DFT results

## hexagonal Ge₉O₃N₁₀ (space group P6₃/m), temperature: 300
Boltzmann equation in r2SCAN results
mean width of the phonons, as a share of their frequency, in r2SCAN at 300 K: 0.4 %
share of the lattice thermal conductivity that is tunnelling between modes at 300 K by the Boltzmann equation in r2SCAN: 2.46 %

## Ni2BeAl (space group Fm-3m), (110) surface, no spin
r²SCAN results
work function: 5.0 eV

## trigonal TaMo₂ (space group P3̄m1)
r²SCAN results
density: 12.65 g/cm³
energy above competing phases: 66 meV/atom
cohesive energy: 6.52 eV/atom
states at Fermi level: 0.47 per eV per atom

## monoclinic CaTaNF₄ (space group C2/c)
r2SCANh results
calculated least direct gap: 2.89 eV
density: 4.93 g/cm³

## cubic Ba₂MgIrO₆(111) slab (space group Fm3̄m)
r²SCAN results
surface energy: 1.2 J/m2

## Hf2SiN4 (space group Fd-3m), (210) surface
r²SCAN results
surface energy: 1.5 J/m2

## triclinic GaSO₃Cl₂F (space group P1̄), element: F
BSE on r2SCAN results
depth of the F K edge's first peak under the conduction band by the Bethe-Salpeter equation: 3.9 eV
linear dichroism of the F K edge: 10.03 Mb

## PbGeTe2 (space group R3m)
r²SCAN results
net magnetic moment: 0.0 μB/atom